Simulation summary

Na2CuAg3Cl6 [#5], -3.6% biaxial strain in the (100) plane, other dimensions held by PBEsol -> lowest Γ-point phonon frequency excluding acoustic modes (imaginary reported as negative) 17.38 cm⁻¹
NbRhCu4 [#216], at 6 GPa by LDA -> cell volume per atom 11.9 Å³ per atom
spinel trihafnium tetranitride by HSE06 -> theoretical bandgap energy 1.93 eV [expt.: Hf3N4 (cubic (c-Hf3N4), I-43d): band gap 1.8 eV]
CaAlSi [#109] by SevenNet-l3i5 (machine-learned potential) -> lowest Γ-point phonon frequency excluding acoustic modes (imaginary reported as negative) 82.48 cm⁻¹
AlSb2O4Br [#123] by PBEsol -> cell volume per atom 14.3 Å³ per atom
Y3Ga [#123] by PET-OMat-S (machine-learned potential) -> cell volume per atom 28.1 Å³ per atom
HfTaAsP [#186] by r2SCAN -> DOS within ~0.2 eV of E_F 0.378 states/eV per atom
Ba2MnO2Cl2 [I4/mmm] by r2SCAN+rVV10 (remark: not the ground state) -> theoretical bandgap energy 0.19 eV
cesium magnesium tribromide [#194], on the lattice of CsMgCl3 by HSE06 -> theoretical bandgap energy 5.61 eV
Mg2ScPd3 [P4/mmm], +3% uniaxial strain along [110] by AM05 -> DOS within ~0.2 eV of E_F 0.394 states/eV per atom, axial stress under uniaxial loading (tensile positive) 2.949 GPa
nickel monogermanide [#59], on the lattice of NiSi by r2SCAN -> lowest Γ-point phonon frequency excluding acoustic modes (imaginary reported as negative) 147.0 cm⁻¹
Zr8As3P [I4mm] by MACE-MPA-0 (machine-learned potential) -> cell volume per atom 18.9 Å³ per atom